| crystal | system | theory | remark | lowest segregation energy relative to the same kind of site in bulk TiSi2 (negative if bound) [eV] |
|---|---|---|---|---|
| Mn on the Si sublattice at the (113) twin in C54 TiSi2 | 1.4 solute atoms per square nanometre, a-axis shortest, c-axis longest | DFT (PBEsol) | not checked against measurements | -2.38 |